Au [Fm-3m], in tension along [110], other stresses relaxed by r2SCAN -> min. Au-Au distance at max. stress (neighbors defined at zero strain) 2.9 angstrom, length of the longest original Au–Au bond at the stress maximum 3.04 angstrom